Simulation summary

Within DFT-r2SCAN, a neutral O vacancy (site 1 of 3) in Na4FeO3 (space group Cc) (32-atom cell, from the pure elements) is found to have a formation energy E_f of 4.94 eV.